First-principles data

F2 on clean amorphous InGaZnO4, intact molecule, surface coverage 0.86 nm^-2 by r2SCAN+rVV10 (remark: one small patch, and a learned potential made the glass; at best metastable, as a reacted form is lower in r2SCAN+rVV10) => Q_Bader(adsorbate), net -0.04 e, adsorption-induced change in vacuum level, ΔE_vac -0.04 eV